At the HSE06 hybrid DFT level, Zn$_{3}$TeSe$_{2}$ (Cc) shows a theoretical direct band gap of 2.20 eV.
At the r2SCAN meta-GGA level, Y$_{3}$MgZn$_{4}$ (P4/mmm) shows an atomic volume of 21.3 A^3/atom.
According to r2SCAN meta-GGA, V3C (Cmcm) has an atomic volume of 10.7 A^3/atom.
At the r2SCAN meta-GGA level, Zr$_{5}$Ge$_{3}$(10-12) (P6$_{3}$/mcm) shows a surface energy of 1.78 J/m2.
At the r2SCAN+rVV10 level, MgGa$_{2}$GeN$_{4}$(112) (I-42m) (remark: may be polar) shows a surface energy of 2.82 J/m2.
According to r2SCAN meta-GGA, Ta$_{15}$Al (Pm-3m) has an atomic volume of 17.9 A^3/atom.
According to HSE06 hybrid DFT, MnTaO$_{4}$ (P-1) has a largest local moment of 3.30 Bohr magnetons, a spontaneous magnetization of 0.00 T and a ferromagnetic stabilization energy relative to the lowest competing magnetic order of -17 meV per magnetic atom.
According to r2SCAN meta-GGA, CaCu$_{4}$Ga$_{2}$ (P4$_{2}$/mnm) has a density ρ of 6.75 g cm⁻³, a decomposition energy ΔE$_{d}$ (compound minus competing phases) of 43 meV/atom, a cohesive energy per atom of 3.55 eV/atom and a density of states at the Fermi level of 0.39 per eV per atom.
At the HSE06 hybrid DFT level, Ca3PN (Pm-3m) shows a theoretical E$_{gap}$ of 1.63 eV.
According to GGA-PBEsol, ε-FeSi-type NiSi has a density ρ of 6.46 g cm⁻³, a decomposition energy ΔE$_{d}$ (compound minus competing phases) of 90 meV/atom and a density of states at the Fermi level of 0.32 per eV per atom. As measured, NiSi (orthorhombic, Pnma) has a density of 5.92 g/cm³ (theoretical density).
At the r2SCAN meta-GGA level, K2NiF4-type Ca$_{2}$GeO$_{4}$ shows a magnetization M of 0.00 Bohr magnetons per atom.
At the r2SCAN+rVV10 level, Cu$_{2}$CdSiSe$_{2}$S$_{2}$ (C2) shows a DOS effective mass of electrons m$_{de}$ of 0.17 m_0, a hole DOS mass of 1.58 m_0, a minimum energy separation to the next conduction band for states near the CBM of 0.83 eV, a smallest principal value of the conduction-band effective mass tensor of 0.17 m_0, a heaviest principal electron mass of 0.19 m_0 and an energy separation between the CBM and the opposite-spin conduction band edge of 0.00 eV.
According to r2SCAN meta-GGA, Ta$_{6}$NbW$_{3}$ (P2$_{1}$/m) has a ΔE$_{f}$ of -0.06 eV/atom.
According to r2SCAN+rVV10, Sr2Ag2NiO2Se2 (I4/mmm) has a magnetization M of 0.00 Bohr magnetons per atom.
At the the study of a defect (r2SCAN, against HSE06's band edges) level, O vacancy in Rb5NdO4 (Pmmn) shows an E$_{f}$(V_O) at E$_{F}$ = E$_{VBM}$ + E$_{g}$/2 in the O-poor limit of 1.13 eV.
At the HSE06 hybrid DFT level, BaCu$_{2}$Te$_{2}$ (Pnma) shows a theoretical direct band gap of 1.23 eV and a theoretical electronic band gap E$_{g}$ with SOC included of 1.05 eV.
According to r2SCAN meta-GGA, Y16RhSi31 (Fmm2) has a bulk modulus B$_{0}$ of 91 GPa.
At the HSE06 hybrid DFT level, Ca$_{2}$HoTaO$_{6}$ (P2$_{1}$/c) shows an atomic volume of 13.0 A^3/atom.
According to r2SCAN meta-GGA, Dy5Mo2O12 (C2/m) has an elongation of the equilibrium crystal shape of 1.28, a flatness of the crystal's equilibrium form of 1.21, an area fraction of the dominant facet family in the Wulff shape of 53 %, a Wulff-averaged surface energy of 1.24 J/m2, a formation energy at a particle size of 5 nm of -3.245 eV/atom and a sphericity of the Wulff shape of 0.89.
At the r2SCANh level, a neutral vacancy on the Br sublattice in Sr2AsBr (#166) (in the bromine-rich limit) shows a ΔE$_{f}$ of 4.38 eV.
According to DFT-LDA, Hf$_{3}$Ni$_{4}$Ge$_{4}$ (Immm) has a bulk modulus B$_{0}$ of 189 GPa.
At the HSE06 hybrid DFT level, Cr$_{16}$Ta$_{15}$NbO$_{88}$ (R3m) shows a theoretical electronic band gap E$_{g}$ with SOC included of 3.08 eV.
At the r2SCAN meta-GGA level, NiAs-type CuSn(11-22) shows an E$_{ads}$(F) from r2SCAN of -0.522 eV.
At the r2SCAN meta-GGA level, ScW$_{24}$Mo$_{7}$ (Fm-3m) shows a shear elastic modulus of 145 GPa and an elastic modulus of 374 GPa.
According to r2SCAN+rVV10, Tl$_{2}$PbMo$_{2}$O$_{8}$(0001) (R-3m) (remark: the crystal distorts in a learned potential) has a depth of the conduction band minimum below the vacuum level in semilocal DFT of 2.24 eV and an ionisation energy I at the semilocal level of 5.69 eV.
At the HSE06 hybrid DFT level, KBaNbS$_{4}$ (Pnma) shows a theoretical direct band gap of 2.97 eV.
According to r2SCAN meta-GGA, interstitial N in Ni7Pt3 (Pmm2) has an E$_{b}$ of one added N atom of -0.58 eV, a relaxation volume Ω$_{rel}$ of an interstitial nitrogen atom of 6.0 Å³ and a change in total magnetization of the cell upon insertion of one N atom of -2.16 Bohr magnetons.
At the r2SCAN+rVV10 level, tetragonal PbTiO3 (P4mm) shows a magnetization M of 0.00 Bohr magnetons per atom.
At the G0W0 from r2SCAN level, wurtzite-derived Mg$_{2}$PN$_{3}$ shows a theoretical lowest direct G₀W₀ quasiparticle gap including SOC of 6.60 eV and a theoretical G0W0+SOC direct–fundamental gap difference of 0.77 eV.
According to r2SCAN meta-GGA, the (110) surface of TaTc (Pm-3m) (remark: on (110), next to Ta and Tc) has a r2SCAN E$_{act}$ for surface dissociation of CH$_{4}$ (gas-phase initial state) of 0.597 eV, a r2SCAN dissociative adsorption energy of CH$_{4}$ (adjacent fragments) of -1.01 eV and a CH$_{4}$ dissociation TS energy (r2SCAN) of 0.60 eV.
At the r2SCAN+rVV10 level, Ag$_{16}$Sn$_{7}$ReTe$_{8}$S$_{16}$ (Fmm2) shows a largest local moment of 0.44 Bohr magnetons, a spontaneous magnetization of 0.00 T and a ferromagnetic stabilization energy relative to the lowest competing magnetic order of -1 meV per magnetic atom.
According to r2SCAN+rVV10, Tl$_{2}$Mo$_{2}$TeO$_{9}$ (C2/c) has a shear elastic modulus of 15 GPa and an elastic modulus of 40 GPa.